First-principles data

CaLa2Mg6 (space group P6/mmm)
functional: r2SCAN
DOS at EF: 0.73 per eV per atom

Pt6ZnAl (space group P4/mmm)
functional: r2SCAN
DOS at EF: 0.74 per eV per atom

NSe3Te4Y8 (space group #166)
functional: r2SCAN+rVV10
DOS at EF: 0.38 per eV per atom

Ca2InN (space group #166)
functional: r2SCAN
DOS at EF: 0.28 per eV per atom

AuCTh3 (space group #63)
functional: r2SCAN
DOS at EF: 0.74 per eV per atom

Mg2RhSi3 (space group #194)
functional: r2SCAN
DOS at EF: 0.22 per eV per atom

AlGa3In4Sr2 (space group #115)
functional: r2SCAN
DOS at EF: 0.19 per eV per atom

rock-salt yttrium antimonide (space group #225)
functional: r2SCAN+rVV10
DOS at EF: 0.11 per eV per atom